First-principles data

Measurements on Zr (α (hcp), P63/mmc) find a mean surface energy of 1.9 J/m². At the r²SCAN level, the (1 0 0) surface of Zr (Fm-3m, No. 225) shows an E_surf of 1.51 J/m².
At the r²SCAN level, the (10-12) surface of Nb3GaC2 (P6_3/mmc, No. 194) shows an E_surf of 2.30 J/m².